Calculated properties

La5Mg3N7 (P63/mmc) by Meep, on r²SCAN with the gap of HSE06 → wire-grid PER at 193 nm 35.7 dB, wire-grid polarizer transmittance at 193 nm 25 %
Ni2AlB2 (Cmmm), gap: HSE06, wavelength: 193, period: 100, width: 30, height: 150 by Meep, on r²SCAN → wire-grid PER at 193 nm 27.0 dB, wire-grid polarizer transmittance at 193 nm 29 %
CoMn5S4 (Pm, monoclinic) by Meep, on r²SCAN with the gap of HSE06 → wire-grid PER at 193 nm 32.6 dB, wire-grid polarizer transmittance at 193 nm 27 %
Y2Ag7O2Br7Cl2 (I4/mmm, tetragonal) by Meep, on r²SCAN with the gap of HSE06 → wire-grid PER at 193 nm 58.7 dB, wire-grid polarizer transmittance at 193 nm 28 %
lead scandium antimonate (R3, rhombohedral), gap: HSE06, wavelength: 193, period: 100, width: 30, height: 150 by an index that was given by hand (remark: with an index that was given by hand) → wire-grid PER at 193 nm 51.2 dB, wire-grid polarizer transmittance at 193 nm 28 %, index of refraction of the film at 193 nm 2.19, k (film, λ = 193 nm) 1.19
Ba3Se4 (C2/m, monoclinic) by Meep, on r²SCAN+rVV10 with the gap of HSE06 → wire-grid PER at 193 nm 34.4 dB, wire-grid polarizer transmittance at 193 nm 22 %
Bi5Pd2Ge3Sb5O30 (C2) by Meep, on r²SCAN+rVV10 with the gap of HSE06 → wire-grid PER at 193 nm 56.5 dB
BaBiO2I (Cmcm, orthorhombic) by Meep, on r²SCAN with the gap of HSE06 → wire-grid PER at 193 nm 35.4 dB, wire-grid polarizer transmittance at 193 nm 23 %
KPt2S3 (R-3m, rhombohedral) by Meep, on r²SCAN with the gap of HSE06 → wire-grid PER at 193 nm 38.3 dB, wire-grid polarizer transmittance at 193 nm 29 %
GaAlI4 (Pnna, orthorhombic) by Meep, on r²SCAN with the gap of HSE06 → wire-grid PER at 193 nm 40.8 dB, wire-grid polarizer transmittance at 193 nm 29 %
Al2Ti2TaNbO12 (Pma2, orthorhombic) by Meep, on r²SCAN with the gap of HSE06 → wire-grid PER at 193 nm 43.5 dB, wire-grid polarizer transmittance at 193 nm 27 %
Mg2CrNb2O8 (P21/c) by Meep, on r²SCAN+U with the gap of HSE06 → wire-grid PER at 193 nm 37.0 dB, wire-grid polarizer transmittance at 193 nm 23 %